Relaxed structures from a DFT study of these cases, among others:
- the reaction Y(acac)* + F* + Hacac(g) → Y(acac)2* + HF(g) at the added Y atom (originally bonded to 6 F) on YF3(010) with one added YF3 unit
- the reaction Y(acac)2* + F* → YF(acac)2(g) at the added Y atom (originally bonded to 6 F) on YF3(010) with one added YF3 unit
- the reaction Y* + 3 F* → YF3(g) at the added Y atom (originally bonded to 6 F) on YF3(010) with one added YF3 unit
- the reaction Y* + 3 F* + 2 Hacac(g) → YF(acac)2(g) + 2 HF(g) at the added Y atom (originally bonded to 6 F) on YF3(010) with one added YF3 unit
- the etch reaction YF3(s) + 2 Hacac(g) → YF(acac)2(g) + 2 HF(g) of bulk YF3 (Pnma)
- the reaction Y(acac)* + F* + Sn(acac)2(g) → Y(acac)2* + SnF(acac)(g) at the added Y atom (originally bonded to 6 F) on YF3(010) with one added YF3 unit
- the reaction Y* + 3 F* + 2 Sn(acac)2(g) → YF(acac)2(g) + 2 SnF(acac)(g) at the added Y atom (originally bonded to 6 F) on YF3(010) with one added YF3 unit
- the added Y atom (originally bonded to 6 F) carrying 1 acac (the surface has 1 F fewer) on YF3(010) with one added YF3 unit

They can include metastable forms and reference structures, such as a clean host or a free molecule. Learned potentials proposed many of the starting structures, and made any amorphous part.

A slab (C10F109H14O4Y37), relaxed in r2SCAN+rVV10 with the first 36 atoms held:
174
Lattice="13.0249 0 0 4.3416 12.7437 0 0 0 32.5" pbc="T T F"
F 1.567 1.014 6
F 5.909 1.014 6
F 10.25 1.014 6
F 4.946 4.2 6
F 9.287 4.2 6
F 13.629 4.2 6
F 5.909 7.386 6
F 10.25 7.386 6
F 14.592 7.386 6
F 4.946 10.572 6
F 9.287 10.572 6
F 13.629 10.572 6
F 3.89 0.137 7.216
F 8.231 0.137 7.216
F 12.573 0.137 7.216
F 2.623 3.323 7.216
F 6.965 3.323 7.216
F 11.306 3.323 7.216
F 3.889 6.509 7.216
F 8.231 6.509 7.216
F 12.573 6.509 7.216
F 6.965 9.695 7.216
F 11.306 9.695 7.216
F 15.648 9.695 7.216
Y 4.694 2.387 7.258
Y 9.035 2.386 7.258
Y 13.377 2.387 7.258
Y 6.161 5.572 7.258
Y 10.502 5.572 7.258
Y 14.844 5.572 7.258
Y 4.694 8.758 7.258
Y 9.035 8.758 7.258
Y 13.377 8.758 7.258
Y 6.161 11.944 7.258
Y 10.502 11.944 7.258
Y 14.844 11.944 7.258
F 1.618 1.056 8.564
F 5.966 1.066 8.573
F 10.297 1.057 8.572
F 4.898 4.247 8.574
F 9.239 4.239 8.586
F 13.577 4.243 8.568
F 5.964 7.422 8.58
F 10.303 7.433 8.567
F 14.641 7.424 8.569
F 4.889 10.615 8.567
F 9.235 10.614 8.569
F 13.574 10.619 8.568
F 8.171 2.148 9.423
F 12.496 2.133 9.384
F 3.817 2.154 9.389
F 2.703 5.322 9.393
F 7.039 5.322 9.423
F 11.382 5.333 9.375
F 3.817 8.503 9.376
F 8.171 8.508 9.401
F 12.505 8.519 9.378
F 7.028 11.692 9.382
F 11.371 11.711 9.399
F 15.716 11.701 9.385
Y 2.445 0.831 10.657
Y 11.127 0.83 10.694
Y 6.802 0.859 10.705
F 1.779 3.046 10.674
F 10.487 3.049 10.707
F 6.13 3.056 10.689
Y 4.078 4.029 10.703
Y 8.4 4.008 10.749
Y 12.728 4.011 10.667
F 4.727 6.226 10.703
F 9.057 6.238 10.71
F 13.407 6.226 10.681
Y 2.463 7.192 10.672
Y 6.811 7.191 10.714
Y 11.15 7.213 10.662
F 6.135 9.405 10.671
F 10.488 9.437 10.687
F 14.827 9.413 10.672
Y 4.048 10.377 10.667
Y 8.395 10.395 10.677
Y 12.738 10.399 10.673
F 4.723 12.59 10.688
F 9.05 12.609 10.668
F 13.401 12.609 10.683
F 3.778 2.14 11.943
F 11.361 5.336 11.939
F 12.526 2.112 11.959
F 2.697 5.313 11.986
F 7.037 5.32 12.039
F 3.834 8.48 11.951
F 8.155 8.546 11.993
F 12.529 8.509 11.952
F 7.032 11.697 11.972
F 11.399 11.73 11.984
F 15.72 11.681 11.958
F 8.117 2.158 12.056
F 5.864 1.049 12.791
F 1.68 1.073 12.804
F 10.303 1.056 12.808
F 13.53 4.246 12.78
F 5.975 7.405 12.849
F 14.675 7.44 12.788
F 10.319 7.474 12.755
F 4.909 10.555 12.774
F 13.578 10.621 12.777
F 9.254 10.657 12.796
F 4.917 4.155 12.885
F 9.232 4.252 12.868
F 12.646 0.066 14.045
Y 4.391 2.275 14.095
Y 13.328 2.361 14.079
F 11.32 3.317 14.11
F 2.498 3.358 14.106
Y 10.552 5.615 14.059
Y 14.799 5.584 14.094
F 12.623 6.515 14.088
Y 4.648 8.715 14.088
Y 9.084 8.807 14.092
Y 13.39 8.77 14.087
F 11.344 9.741 14.081
F 15.633 9.672 14.109
Y 6.138 11.896 14.085
Y 14.871 11.936 14.087
Y 10.58 11.96 14.085
F 3.89 0.053 14.227
F 8.309 0.112 14.212
Y 6.241 5.561 14.244
F 3.87 6.436 14.197
F 8.274 6.606 14.187
F 7.015 9.717 14.207
Y 9.135 2.412 14.333
F 7.106 3.448 14.401
F 5.998 1.15 15.234
F 1.565 0.994 15.32
F 10.542 0.968 15.346
F 10.409 7.476 15.302
F 4.912 10.532 15.349
F 4.961 4.058 15.384
F 13.573 4.193 15.361
F 5.811 7.432 15.41
F 14.583 7.397 15.372
F 9.412 10.594 15.401
F 13.656 10.552 15.364
F 9.523 4.377 15.456
F 8.305 2.163 16.349
O 4.055 2.201 16.67
O 6.938 5.09 16.716
H 7.451 7.728 16.714
Y 6.317 2.798 16.837
H 8.967 6.819 16.761
H 1.666 2.761 17.109
C 8.083 7.091 17.336
C 3.384 1.563 17.567
C 7.333 5.845 17.679
O 6.197 0.798 17.899
C 2.006 2.071 17.876
H 1.291 1.258 17.996
H 8.387 7.638 18.225
H 10.142 10.822 18.151
C 5.242 0.102 18.344
C 3.887 0.49 18.295
H 2.057 2.61 18.827
O 5.973 3.521 18.89
H 7.528 12.679 18.906
C 7.112 5.583 19.038
C 9.944 11.527 18.964
H 10.86 11.624 19.545
C 6.41 4.499 19.573
H 9.141 11.121 19.578
H 7.474 6.325 19.735
C 6.134 4.445 21.047
H 5.055 4.378 21.2
H 6.567 3.53 21.454
H 6.524 5.306 21.583

A slab (C10F109H14O4Y37), relaxed in r2SCAN+rVV10 with the first 36 atoms held:
174
Lattice="13.0249 0 0 4.3416 12.7437 0 0 0 32.5" pbc="T T F"
F 1.567 1.014 6
F 5.909 1.014 6
F 10.25 1.014 6
F 4.946 4.2 6
F 9.287 4.2 6
F 13.629 4.2 6
F 5.909 7.386 6
F 10.25 7.386 6
F 14.592 7.386 6
F 4.946 10.572 6
F 9.287 10.572 6
F 13.629 10.572 6
F 3.89 0.137 7.216
F 8.231 0.137 7.216
F 12.573 0.137 7.216
F 2.623 3.323 7.216
F 6.965 3.323 7.216
F 11.306 3.323 7.216
F 3.889 6.509 7.216
F 8.231 6.509 7.216
F 12.573 6.509 7.216
F 6.965 9.695 7.216
F 11.306 9.695 7.216
F 15.648 9.695 7.216
Y 4.694 2.387 7.258
Y 9.035 2.386 7.258
Y 13.377 2.387 7.258
Y 6.161 5.572 7.258
Y 10.502 5.572 7.258
Y 14.844 5.572 7.258
Y 4.694 8.758 7.258
Y 9.035 8.758 7.258
Y 13.377 8.758 7.258
Y 6.161 11.944 7.258
Y 10.502 11.944 7.258
Y 14.844 11.944 7.258
F 1.617 1.056 8.564
F 5.967 1.066 8.572
F 10.297 1.057 8.572
F 4.898 4.247 8.574
F 9.239 4.239 8.586
F 13.577 4.243 8.567
F 5.965 7.422 8.58
F 10.303 7.433 8.567
F 14.641 7.423 8.569
F 4.889 10.614 8.566
F 9.235 10.614 8.569
F 13.574 10.619 8.568
F 8.171 2.148 9.423
F 12.496 2.133 9.383
F 3.817 2.154 9.388
F 2.703 5.322 9.392
F 7.039 5.322 9.423
F 11.382 5.333 9.375
F 3.817 8.503 9.375
F 8.171 8.508 9.401
F 12.505 8.519 9.377
F 7.028 11.692 9.381
F 11.372 11.711 9.399
F 15.717 11.701 9.385
Y 2.445 0.831 10.657
Y 11.127 0.829 10.693
Y 6.801 0.859 10.704
F 1.78 3.046 10.673
F 10.487 3.049 10.707
F 6.13 3.055 10.688
Y 4.078 4.03 10.702
Y 8.4 4.009 10.749
Y 12.728 4.011 10.667
F 4.727 6.226 10.703
F 9.058 6.238 10.709
F 13.407 6.226 10.68
Y 2.462 7.192 10.673
Y 6.812 7.192 10.713
Y 11.15 7.213 10.661
F 6.135 9.406 10.671
F 10.488 9.437 10.687
F 14.826 9.412 10.671
Y 4.049 10.376 10.667
Y 8.394 10.396 10.677
Y 12.738 10.398 10.673
F 4.723 12.589 10.688
F 9.05 12.609 10.667
F 13.402 12.609 10.682
F 3.778 2.14 11.942
F 11.361 5.336 11.938
F 12.527 2.112 11.958
F 2.697 5.314 11.986
F 7.038 5.321 12.037
F 3.834 8.48 11.95
F 8.155 8.547 11.993
F 12.529 8.509 11.952
F 7.032 11.697 11.972
F 11.4 11.73 11.985
F 15.72 11.68 11.958
F 8.117 2.158 12.057
F 5.863 1.049 12.789
F 1.68 1.074 12.805
F 10.302 1.055 12.807
F 13.53 4.245 12.78
F 5.975 7.406 12.848
F 14.675 7.44 12.789
F 10.319 7.474 12.755
F 4.91 10.554 12.775
F 13.578 10.62 12.777
F 9.254 10.659 12.796
F 4.918 4.155 12.883
F 9.232 4.253 12.867
F 12.646 0.064 14.043
Y 4.39 2.276 14.093
Y 13.326 2.36 14.079
F 11.32 3.318 14.107
F 2.497 3.359 14.107
Y 10.552 5.615 14.059
Y 14.798 5.583 14.094
F 12.623 6.515 14.087
Y 4.647 8.713 14.088
Y 9.085 8.807 14.092
Y 13.39 8.77 14.088
F 11.345 9.742 14.081
F 15.633 9.672 14.109
Y 6.138 11.896 14.087
Y 14.871 11.936 14.088
Y 10.581 11.961 14.085
F 3.888 0.055 14.227
F 8.31 0.112 14.212
Y 6.242 5.562 14.243
F 3.87 6.437 14.196
F 8.274 6.606 14.185
F 7.016 9.718 14.208
Y 9.135 2.412 14.331
F 7.11 3.452 14.402
F 5.998 1.152 15.231
F 1.561 0.994 15.322
F 10.545 0.969 15.344
F 10.409 7.477 15.302
F 4.912 10.531 15.349
F 4.963 4.059 15.38
F 13.571 4.192 15.362
F 5.813 7.431 15.408
F 14.581 7.395 15.373
F 9.412 10.595 15.401
F 13.655 10.552 15.365
F 9.525 4.377 15.457
F 8.304 2.16 16.347
O 4.055 2.206 16.665
O 6.937 5.09 16.717
H 7.458 7.726 16.706
Y 6.318 2.799 16.835
H 8.971 6.813 16.769
H 1.667 2.778 17.101
C 8.083 7.09 17.337
C 3.38 1.574 17.564
C 7.326 5.849 17.68
O 6.188 0.798 17.894
C 2.005 2.09 17.871
H 1.286 1.281 17.996
H 10.104 10.818 18.14
H 8.383 7.641 18.225
C 5.231 0.105 18.338
C 3.877 0.499 18.294
H 2.058 2.634 18.819
O 5.966 3.525 18.886
H 7.516 12.693 18.905
C 7.09 5.595 19.037
C 9.927 11.527 18.955
H 10.854 11.614 19.522
C 6.388 4.51 19.57
H 9.13 11.131 19.582
H 7.44 6.342 19.734
C 6.089 4.464 21.039
H 5.009 4.393 21.176
H 6.52 3.553 21.459
H 6.468 5.33 21.575

A slab (C10F109H14O4Y37), relaxed in r2SCAN+rVV10 with the first 36 atoms held:
174
Lattice="13.0249 0 0 4.3416 12.7437 0 0 0 32.5" pbc="T T F"
F 1.567 1.014 6
F 5.909 1.014 6
F 10.25 1.014 6
F 4.946 4.2 6
F 9.287 4.2 6
F 13.629 4.2 6
F 5.909 7.386 6
F 10.25 7.386 6
F 14.592 7.386 6
F 4.946 10.572 6
F 9.287 10.572 6
F 13.629 10.572 6
F 3.89 0.137 7.216
F 8.231 0.137 7.216
F 12.573 0.137 7.216
F 2.623 3.323 7.216
F 6.965 3.323 7.216
F 11.306 3.323 7.216
F 3.889 6.509 7.216
F 8.231 6.509 7.216
F 12.573 6.509 7.216
F 6.965 9.695 7.216
F 11.306 9.695 7.216
F 15.648 9.695 7.216
Y 4.694 2.387 7.258
Y 9.035 2.386 7.258
Y 13.377 2.387 7.258
Y 6.161 5.572 7.258
Y 10.502 5.572 7.258
Y 14.844 5.572 7.258
Y 4.694 8.758 7.258
Y 9.035 8.758 7.258
Y 13.377 8.758 7.258
Y 6.161 11.944 7.258
Y 10.502 11.944 7.258
Y 14.844 11.944 7.258
F 1.616 1.056 8.564
F 5.965 1.062 8.575
F 10.297 1.059 8.574
F 4.898 4.248 8.575
F 9.237 4.239 8.585
F 13.581 4.244 8.569
F 5.962 7.423 8.581
F 10.3 7.43 8.569
F 14.641 7.425 8.57
F 4.889 10.616 8.565
F 9.235 10.61 8.57
F 13.578 10.615 8.569
F 8.167 2.144 9.421
F 12.497 2.14 9.387
F 3.815 2.151 9.378
F 2.704 5.328 9.397
F 7.038 5.325 9.419
F 11.383 5.333 9.377
F 3.816 8.506 9.376
F 8.165 8.504 9.4
F 12.504 8.515 9.38
F 7.029 11.69 9.38
F 11.375 11.705 9.393
F 15.714 11.707 9.384
Y 2.453 0.832 10.655
Y 6.801 0.845 10.709
Y 11.126 0.841 10.7
F 6.13 3.05 10.692
F 1.793 3.057 10.681
F 10.478 3.054 10.706
Y 4.07 4.023 10.7
Y 8.393 4.004 10.741
Y 12.734 4.018 10.673
F 4.73 6.236 10.711
F 9.053 6.232 10.712
F 13.405 6.231 10.685
Y 2.463 7.197 10.674
Y 6.805 7.194 10.711
Y 11.145 7.208 10.667
F 6.132 9.406 10.677
F 10.482 9.421 10.682
F 14.83 9.412 10.677
Y 4.043 10.388 10.657
Y 8.394 10.389 10.679
Y 12.738 10.392 10.674
F 4.72 12.599 10.686
F 9.057 12.597 10.668
F 13.397 12.607 10.689
F 3.809 2.118 11.928
F 11.346 5.324 11.943
F 8.117 2.148 12.046
F 12.525 2.138 11.96
F 2.712 5.336 11.995
F 7.019 5.324 12.023
F 3.85 8.488 11.951
F 8.148 8.527 11.99
F 12.525 8.501 11.957
F 7.032 11.702 11.964
F 11.385 11.694 11.974
F 15.707 11.685 11.952
F 5.904 1.014 12.818
F 1.671 1.089 12.787
F 10.295 1.069 12.808
F 4.877 4.196 12.849
F 13.54 4.284 12.784
F 14.686 7.434 12.798
F 10.316 7.455 12.773
F 4.9 10.593 12.755
F 9.244 10.61 12.798
F 13.573 10.605 12.781
F 9.187 4.238 12.887
F 5.997 7.432 12.912
F 12.617 0.121 14.021
Y 4.472 2.277 14.097
Y 13.351 2.395 14.089
F 2.526 3.344 14.058
F 11.324 3.317 14.122
Y 10.554 5.589 14.067
Y 14.851 5.578 14.108
F 12.62 6.523 14.116
Y 4.656 8.778 14.071
Y 9.056 8.758 14.102
Y 13.397 8.757 14.091
F 11.335 9.691 14.126
F 15.638 9.67 14.09
Y 10.569 11.906 14.094
Y 14.864 11.944 14.08
Y 6.13 11.96 14.066
F 3.896 0.047 14.181
F 8.314 0.071 14.168
Y 6.196 5.538 14.2
F 3.952 6.545 14.241
F 8.232 6.583 14.173
F 6.958 9.723 14.205
Y 9.059 2.378 14.319
F 6.881 3.28 14.308
F 1.526 1.007 15.338
F 6.088 0.966 15.341
F 10.32 7.407 15.345
F 4.832 10.624 15.301
F 10.46 0.963 15.358
F 4.839 4.208 15.367
F 13.615 4.225 15.36
F 9.496 4.326 15.428
F 14.612 7.391 15.377
F 9.345 10.54 15.393
F 13.673 10.539 15.369
O 5.918 7.542 15.68
F 4.163 2.084 16.276
F 8.199 2.219 16.337
O 7.024 5.019 16.355
C 6.612 7.891 16.713
H 6.899 10.004 16.712
Y 6.166 2.806 16.822
C 7.688 5.7 17.203
C 7.564 7.087 17.335
C 6.385 9.247 17.31
H 5.328 9.503 17.302
H 8.942 4.055 17.723
H 8.128 7.543 18.136
C 8.545 4.959 18.181
H 6.773 9.296 18.324
O 5.452 4.035 18.549
H 9.362 5.584 18.54
O 6.378 1.459 18.568
H 7.931 4.682 19.045
C 6.031 1.483 19.788
C 5.167 3.797 19.766
H 3.552 5.147 20.025
H 10.079 12.151 20.109
C 5.439 2.589 20.416
H 5.12 5.814 20.436
C 4.502 4.917 20.512
H 11.69 12.721 20.497
C 6.289 0.229 20.571
H 5.17 2.499 21.459
H 6.002 0.318 21.616
H 4.324 4.68 21.559

A slab (C10F109H14O4Y37), relaxed in r2SCAN+rVV10 with the first 36 atoms held:
174
Lattice="13.0249 0 0 4.3416 12.7437 0 0 0 32.5" pbc="T T F"
F 1.567 1.014 6
F 5.909 1.014 6
F 10.25 1.014 6
F 4.946 4.2 6
F 9.287 4.2 6
F 13.629 4.2 6
F 5.909 7.386 6
F 10.25 7.386 6
F 14.592 7.386 6
F 4.946 10.572 6
F 9.287 10.572 6
F 13.629 10.572 6
F 3.89 0.137 7.216
F 8.231 0.137 7.216
F 12.573 0.137 7.216
F 2.623 3.323 7.216
F 6.965 3.323 7.216
F 11.306 3.323 7.216
F 3.889 6.509 7.216
F 8.231 6.509 7.216
F 12.573 6.509 7.216
F 6.965 9.695 7.216
F 11.306 9.695 7.216
F 15.648 9.695 7.216
Y 4.694 2.387 7.258
Y 9.035 2.386 7.258
Y 13.377 2.387 7.258
Y 6.161 5.572 7.258
Y 10.502 5.572 7.258
Y 14.844 5.572 7.258
Y 4.694 8.758 7.258
Y 9.035 8.758 7.258
Y 13.377 8.758 7.258
Y 6.161 11.944 7.258
Y 10.502 11.944 7.258
Y 14.844 11.944 7.258
F 1.614 1.058 8.563
F 5.968 1.066 8.579
F 10.296 1.064 8.572
F 4.903 4.245 8.582
F 9.236 4.235 8.585
F 13.582 4.245 8.575
F 5.964 7.421 8.575
F 10.296 7.421 8.575
F 14.641 7.419 8.575
F 4.89 10.618 8.56
F 9.237 10.616 8.568
F 13.574 10.616 8.566
F 8.158 2.149 9.435
F 3.811 2.158 9.377
F 12.498 2.152 9.394
F 2.708 5.321 9.396
F 7.04 5.317 9.412
F 11.375 5.325 9.394
F 3.818 8.499 9.371
F 8.172 8.511 9.385
F 12.498 8.508 9.375
F 7.035 11.698 9.377
F 11.376 11.705 9.393
F 15.712 11.705 9.374
Y 4.046 10.385 10.646
Y 2.451 0.831 10.653
Y 6.81 0.834 10.71
Y 11.14 0.84 10.684
F 1.796 3.047 10.691
F 6.119 3.048 10.736
F 10.466 3.047 10.72
Y 4.064 4.029 10.705
Y 8.389 4.009 10.739
Y 12.744 4.027 10.701
F 4.73 6.226 10.716
F 9.04 6.228 10.725
F 13.398 6.229 10.682
Y 2.462 7.186 10.695
Y 6.819 7.202 10.686
Y 11.143 7.203 10.68
F 6.146 9.419 10.659
F 10.492 9.423 10.678
F 14.82 9.404 10.664
Y 8.405 10.398 10.678
Y 12.742 10.383 10.668
F 4.716 12.606 10.673
F 9.073 12.605 10.67
F 13.396 12.615 10.681
F 3.846 2.117 11.91
F 3.834 8.521 11.929
F 15.706 11.68 11.936
F 12.518 2.139 11.973
F 2.704 5.293 11.983
F 6.965 5.295 12.017
F 11.348 5.328 11.975
F 8.193 8.536 11.956
F 12.524 8.491 11.951
F 7.052 11.708 11.961
F 11.403 11.687 11.975
F 8.099 2.159 12.085
F 4.904 10.623 12.739
F 5.942 0.98 12.849
F 1.68 1.076 12.785
F 10.304 1.055 12.781
F 13.546 4.275 12.82
F 10.315 7.447 12.799
F 14.667 7.389 12.804
F 6.046 7.502 12.788
F 9.271 10.621 12.8
F 13.575 10.598 12.773
F 9.174 4.248 12.869
F 4.816 4.196 13.052
F 12.645 0.091 14.025
F 3.981 6.621 13.955
Y 4.69 8.798 14.041
Y 4.489 2.187 14.064
Y 13.354 2.383 14.095
F 2.528 3.256 14.05
Y 10.514 5.597 14.107
F 8.201 6.572 14.128
Y 13.409 8.731 14.078
Y 9.027 8.766 14.095
F 11.343 9.656 14.128
F 15.653 9.693 14.088
F 6.986 9.761 14.147
Y 6.134 11.943 14.082
Y 10.618 11.857 14.116
Y 14.885 11.916 14.067
F 3.894 0.027 14.196
F 8.328 0.082 14.171
F 11.283 3.34 14.156
Y 1.903 5.535 14.198
Y 6.151 5.664 14.167
F 12.573 6.535 14.21
Y 9.118 2.362 14.256
F 6.706 3.29 14.505
F 10.54 0.969 15.297
F 13.659 10.541 15.35
F 4.906 10.592 15.343
F 5.989 0.893 15.421
F 1.563 1.01 15.351
F 13.584 4.164 15.384
F 9.302 4.321 15.393
F 10.21 7.4 15.386
F 14.637 7.433 15.375
F 5.899 7.541 15.361
F 9.375 10.531 15.395
O 3.368 5.207 15.96
F 4.405 2.769 16.123
F 8.337 2.003 16.266
O 6.22 5.023 16.383
Y 6.444 2.708 16.867
C 3.391 5.508 17.178
C 5.879 5.747 17.425
H 7.293 7.286 17.436
H 14.486 4.762 17.645
H 14.59 6.512 17.555
C 2.085 5.617 17.909
C 4.584 5.839 17.886
C 6.996 6.468 18.099
H 7.854 5.808 18.22
O 5.736 1.172 18.312
O 7.129 3.46 18.839
H 4.445 6.316 18.847
H 2.214 5.678 18.987
H 6.698 6.888 19.058
C 5.808 0.992 19.565
H 9.951 11.624 19.591
H 8.448 12.495 19.811
C 7.078 3.053 20.046
C 9.504 12.487 20.088
C 6.445 1.876 20.451
H 8.798 4.063 20.772
H 7.291 4.92 21.037
C 7.753 3.93 21.059
H 9.601 12.381 21.166
H 6.456 1.626 21.502
H 7.699 3.528 22.067
